r2SCAN+rVV10 gives WF$_6$ adsorbed on a bare GaP(110) slab (intact molecule, surface coverage 0.80 nm^-2) a shortest bond length between an W atom of the adsorbate and an P atom of the surface of 2.73 Å and a maximum adsorption-induced W–F bond length change of 0.113 Å. r2SCAN on HSE06 geometries predicts that $\mathrm{Zr_{Al}}$–$\mathrm{Zr_{Al}}$ in wurtzite AlN in P6$_3$mc, No. 186 (charge +1, spin 1/2, about Cs symmetry, nucleus: Zr with 4 N at 2.04 to 2.09 Å, part of the defect and with the most spin, mean of 2 alike) (remark: not checked against measurements) has an e²qQ/h (⁹¹Zr) of 35.4 MHz. DFT (r2SCAN) gives H_i defect in amorphous In-W oxide, cation ratio In:W = 14:1 (independent structural model 5 with 156 atoms) (remark: a learned potential made the glass; not checked against measurements; the RPA puts such levels lower in energy) a +1/-1 charge-state transition level measured downward from the CBM (each charge at its preferred site, non-hydride configurations excluded at -1) of -1.42 eV and a defect level +1/-1 below E$_C$ (positive = below the CBM), with each charge state at its minimum-energy site of -1.03 eV. HSE06 on r2SCAN geometries gives B-site In at the 30° P-core Shockley partial in cubic BP in F$\bar{4}$3m, No. 216 (Burgers vector 1/6⟨112⟩, line along ⟨110⟩, glide plane (111), core structure: glide set, with its core atoms paired along the line, one defect per 12.8 Å of line) (remark: not checked against measurements) a lowest-formation-energy charge state in the dislocation core, E$_F$ at midgap of 0.00 e, a most stable charge state in the bulk with the Fermi level at mid-gap of 0.00 e and a Fermi level above the bulk VBM at which the defect at the core changes between charge states 0 and -2 of 1.64 eV. ωB97M-V/SMD//B3LYP-D4 gives the aqueous oxidation of the Ge-Si bond of GeH3-SiH3 (a cluster model of SiGe) by ClO⁻ (3 further explicit waters, etchant at 1 mol/L, one-step oxidation) (remark: this method missed its lab check) a relative Gibbs energy of the pre-reactive complex (25 °C, separated reactants as zero) of 30.5 kJ/mol, a Gibbs energy of the transition state relative to the separated reactants (Ge-O forms, Si-O forms, Ge-Si breaks and O-Cl breaks, 25 °C) of 61.9 kJ/mol and a ΔG of the product complex vs. separated reactants (25 °C) of -375.7 kJ/mol. DFT-PBEsol predicts that diffusion of the pair of substitutional S and a vacancy on Si sites along the coincidence interface of tetragonal WSi2(110) with N-terminated TiN(111) (matched at 4:9 surface cells, rotated by 0.2°, TiN strained by 1.2% and 0.4%) (remark: the same calculation in r2SCAN missed its lab check; an idealized interface) has an E$_{seg}$ relative to the same defect in bulk WSi$_2$ (negative = bound) of -1.57 eV. ωB97M-V/SMD//B3LYP-D4 with 12 explicit outer waters gives the [Pb(C$_3$H$_2$O$_4$)$_2$(H$_2$O)]²⁻ dianion in the aqueous phase (seesaw, singlet, ligand bound by 3 carboxyl O; ligand, in any protonation state: malonate) a total IAO charge on the outer water molecules of -0.68 e. LAK with a full core hole on r2SCAN geometries gives an O atom (of a hydroxyl; neighbours Zn at 1.94 Å (which has 4 O), Zn at 2.01 Å (4 O), Zn at 2.10 Å (4 O); H at 0.994 Å; 0.99 Å from the defect) at interstitial H (charge +1; as a hydroxyl; nearest metals Zn at 2.5 Å, Ga at 2.5 Å, Zn at 2.5 Å, Zn at 2.6 Å and Zn at 2.7 Å) in non-crystalline Ga-Zn oxide of metal composition Ga:Zn = 1:5 (broadening width 1 eV, energies corrected to reproduce the experimental peak in ZnO) (remark: such values missed their lab check; a learned potential made the glass) an oxygen K-edge photoabsorption onset (defined by σ reaching 0.25 Mb) of 533.59 eV, an O K-edge absorption centroid position in the 528–548 eV window of 539.83 eV, a location of the 1st of 3 maxima in the O K-edge absorption cross-section of 535.5 eV, an O K-edge absorption peak energy (2nd of 3 peaks) of 540.0 eV and a position of the 3rd of 3 oxygen K-edge X-ray absorption peaks of 546.4 eV. PBE0-D3(BJ)//ωB97X-D3(BJ) predicts that the product complex of the gas-phase protolysis Ru(Me-amd)2(CO)2 + HCl → Ru(Me-amd)Cl(CO)2 + HMe-amd (singlet; HMe-amd: N,N'-dimethylacetamidine, Me-amd: N,N'-dimethylacetamidinate) (remark: not checked against measurements) has a 298 K enthalpy referenced to the isolated reactants of -123.2 kJ/mol. r2SCAN+rVV10 predicts that the reaction Ga* + 3 F* + 2 H2(g) → Ga vacancy + GaH2F(g) + 2 HF(g) at a top Ga atom (originally bonded to 5 F) on (01$\bar{1}$2) GaF$_3$ at the fivefold site (2.01 nm² supercell) (remark: this method missed its lab check on which materials etch) has an overall ΔE per removed atom of 5.81 eV. hybrid DFT (HSE06) gives $\mathrm{C_{O}}$–$\mathrm{C_{O}}$ in ordered Hf$_{0.5}$Zr$_{0.5}$O$_2$ in Pc, No. 7 (polar orthorhombic phase, Hf and Zr in alternate (001) planes, charge +1, spin 1/2, on the O site with 2 Hf and 2 Zr at a mean 2.19 Å and the O site with 2 Hf and 2 Zr at a mean 2.19 Å, about C1 symmetry, nucleus: Zr with 5 O at 2.04 to 2.25 Å and 2 C at 2.24 to 2.27 Å, 2.24 Å from the atom with the most spin) (remark: this charge is never the stable one) a N↑ − N↓ in the atom's Voronoi cell of 0.145 electrons, a spin-up minus spin-down s occupation in the atom's PAW sphere of 0.010 electrons, a site-projected net spin of p character (PAW sphere) of 0.004 electrons, a d-orbital spin population in the atom's PAW sphere of 0.101 electrons and an atomic f spin population ρ$_f$ (PAW sphere) of 0.002 electrons. RPBE on rescaled r2SCAN geometries gives a pair of substitutional tungsten atoms on the Cu sublattice of cubic Cu in Fm$\bar{3}$m, No. 225 (108-atom host supercell) (remark: the same calculation in r2SCAN missed its lab check on indium's pairs in Cu and Ag; the interaction reaches far, so further shells and periodic images may matter) an E$_b$ of the most stable configuration found (E$_b$ > 0 for attraction) of 1.092 eV. DFT (r2SCAN) gives interstitial Rh in amorphous AlN (defect charge 0, ensemble average over cells) (remark: a learned potential made the glass) a Bader atomic charge of Rh at the migration starting point of -0.68 e, a net spin moment at the start of migration of 1 Bohr magnetons, a closest-atom distance from Rh at the starting site for migration of 2.06 Å and a strain energy of the amorphous host at the initial state of the hop of 2.02 eV. hybrid DFT (HSE06) gives $\mathrm{Ni_{Ti}}$ in rutile TiO$_2$ (spin-polarized, total moment 1 μB at charge state -1 and 2 μB at charge state -2) (remark: depends on the cell's size) a ΔQ in the one-dimensional configuration coordinate diagram (-1/-2) of 2.70 amu^½ Å and a max. atomic displacement, -1/-2 of 0.15 Å. DFT (r2SCAN) gives tetragonal (P42/nmc) ZrO$_2$ co-doped with 6.25 at.% Sr and 6.25 at.% W (cation basis) (σ = 0, single SQS configuration, Zr$_{28}$Sr$_2$W$_2$O$_{64}$) (remark: not checked against measurements) a smallest pseudocubic lattice constant of 5.125 Å, an intermediate axis length of the pseudocubic unit cell of 5.129 Å and a maximum pseudocubic lattice parameter of 5.296 Å. hybrid DFT (HSE06) predicts that wurtzite ZnS with Mg on 4.17% of the cation sites (stress-free, one quasi-random Zn46Mg2S48 cell) (remark: not checked against measurements) has a piezoelectrically stiffened longitudinal sound velocity along the c axis of 5.96 km/s. r2SCAN on HSE06 geometries gives Rh on In's site in bixbyite In2O3 in Ia-3 (charge +1, spin 1/2, on the In site with 6 O at a mean 2.18 Å, about Ci symmetry, nucleus: O with 1 Rh at 1.99 Å and 3 In at 2.22 to 2.29 Å, 1.99 Å from the atom with the most spin, mean of 2 alike) an eQV_zz/h at the ¹⁷O nucleus of -4.04 MHz and a N↑ − N↓ in the atom's Voronoi cell of 0.073 electrons. G0W0@ωB97X-D3(BJ)//ωB97X-D3(BJ) predicts that gaseous SiCl (name: chlorosilylidyne radical) (remark: not checked against measurements) has a negative of the energy of occupied level 7 relative to vacuum, counted from the highest, degenerate levels grouped of 16.5 eV and a negative of the energy of occupied level 8 relative to vacuum, counted from the highest, degenerate levels grouped of 25.6 eV. DFT (r2SCAN) gives interstitial Rh in amorphous TiO$_2$ (E$_F$ = E$_g$/2 above the VBM) (remark: not checked against measurements; a learned potential made the glass) a lowest-energy charge state of 3 e. HSE06 on r2SCAN geometries predicts that an O atom (bonded to 2 Ga and 1 Zn; to 2 Ga and 2 Zn without the defect; 3.43 Å from the defect) at an O vacancy holding two H (charge 0; as two H on metals; the missing O was bonded to 2 Ga and 1 Zn; nearest metals Ga at 1.7 Å, Ga at 2.0 Å, Zn at 2.4 Å, Zn at 3.0 Å and Zn at 3.3 Å) in amorphous Ga-Zn oxide (Ga:Zn = 1:1) (remark: such values missed their lab check; a learned potential made the glass) has a ¹⁷O QCC (C_Q) of 5.26 MHz. r2SCAN+rVV10//rev-vdW-DF2 gives adsorbed SiH$_2$F$_2$ on Si/Ti-terminated Ti$_5$Si$_3$(0001) (remark: the same calculation in rev-vdW-DF2 missed its lab check on binding energies; run without spin, with rev-vdW-DF2's change with spin added; the program warned about an electronic state) an adsorption Gibbs free energy ΔG$_{ads}$(T, p) at T = 200 °C and p = 10 Pa, harmonic approximation of -1.26 eV, an adsorption Gibbs free energy ΔG$_{ads}$(T, p) at T = 300 °C and p = 10 Pa, harmonic approximation of -0.99 eV and an adsorption Gibbs free energy ΔG$_{ads}$(T, p) at T = 400 °C and p = 10 Pa, harmonic approximation of -0.72 eV. RPBE on rescaled r2SCAN geometries predicts that an unsupported 0.44-nm-thick nanosheet with (10$\bar{1}$0) faces, made of trigonal Pt$_2$Al$_3$ in P$\bar{3}$m1, No. 164 (4-atomic-layer slab with two Al-terminated surfaces) (remark: this method missed its lab check on elements' work functions) has a Φ of 4.03 eV. rev-vdW-DF2//r2SCAN+rVV10 predicts that the reaction O-H* + GaMe2(OiPr) → O-GaMe(OiPr)* + CH4 (first ligand exchange) on hydroxylated beta-Ga$_2$O$_3$ (010) surface with 5.8 terminal and 5.8 bridging OH groups per square nanometre (1.37 nm² supercell) (remark: not checked against measurements) has an E$_{ads}$ of the unreacted molecule (negative = bound) of -1.61 eV and a reaction energy ΔE, separated reactants → separated products, at the most favorable site found of -2.38 eV. rev-vdW-DF2 on r2SCAN+rVV10 geometries gives one HF molecule on free-standing monolayer h-BN with a triangular 16-atom hole (ten B and six N) whose 12 rim atoms are replaced by O (the two faces of the relaxed defect are inequivalent, one labelled upper) (remark: r2SCAN+rVV10 missed its lab check on the few such cases measured) a physisorption energy on the upper side, negative if bound of -0.370 eV and an adsorption energy (in its physisorption well on the way out below, negative if bound) of -0.300 eV.